[r²SCAN] Ta₃V₃C₂N in P3: density of states within about 0.2 eV of the Fermi energy = 0.410 states/eV per atom
[PBEsol+U] PbMnCl2I2, sheet, +4.8% biaxial strain in its plane (remark: doubtful): harmonic average of the effective mass of holes over crystal directions = 1.104 m0
[GGA-PBEsol] Zn₂SSe in P3m1, +4.5% biaxial strain in the (0001) plane, other dimensions held (remark: doubtful): average ε_∞ = 6.941, long-wavelength refractive index n_∞ averaged over polarisation directions = 2.635
[r²SCAN] SnGe3Se2Te2 in C2/m: heat of formation = -0.12 eV/atom
[r²SCAN] Sc₂Al₃B₃N₈ in Pm, at 4 GPa: volume = 9.3 Å³ per atom
[revPBE] BAlAsSb in P3m1: volume = 21.7 Å³ per atom
[PBE+D3(BJ)] MoVS2Se2 in P-6m2, +0.75% biaxial strain in the (0001) plane: unit cell dimension a = 3.241 Å, lattice constant c = 11.97 Å, ρ_calc = 5.625 g/cc, mean NN distance = 2.444 Å, d_min(Mo–first shell) = 2.517 Å, distance from molybdenum to the furthest atom in its first coordination sphere = 2.517 Å
[PBEsol+D3(BJ)] Al₄S₃Se₃ in P2/m: calculated E_gap = 0.52 eV
[HSE] scandium aluminum oxide ScAl₃O₆ in P3̄m1, at 4 GPa: calculated smallest valence-to-conduction band gap at the same k-point = 6.023 eV
[GGA-PBEsol] cobalt zinc oxide CoZn₅O₆ in P3m1, +1% biaxial strain in the (0001) plane: out-of-plane strain normal to (0001) = -1.030 %
[GGA-PBEsol] gallium aluminum nitride GaAlN₂ in P3m1, +2% uniaxial strain along [0001], other dimensions held: calculated smallest valence-to-conduction band gap at the same k-point = 2.506 eV
[GGA-PBEsol] SiGe in P3m1: elastic modulus C33 = 180.4 GPa, elastic modulus C44 = 46.89 GPa